## barium iridium nitride (Ba3IrN3) in P6_3/m
r²SCAN results
E_f: -0.62 eV per atom

## calcium aluminum oxide (Ca3Al2O6) in I4/mmm
r²SCAN results
computed minimum direct energy gap: 3.28 eV

## copper cadmium aluminum telluride (CuCdAlTe3) in Cm
DD-r2SCANH with spin-orbit coupling results
computed band-gap energy: 1.49 eV

## titanium selenide (Ti5Se4) in I4/m
r2SCAN, from the Fermi surface results
directionally averaged Drude plasma energy: 1.43 eV